crystal, case, functional, length of lattice vector a [Å], ⟨d⟩ from the doped site to its 8 NNs [Å], relative change in volume per atom [%]
β-NiGa, "copper-on-nickel substitution, 1 out of 16", GGA-PBE, 2.924, 2.568, 0.581